Simulation summary

Formula  Space group  Functional  Formation enthalpy [eV/atom]
monoclinic GeO6SiTi  Cc, monoclinic  hybrid DFT (HSE06)  -2.57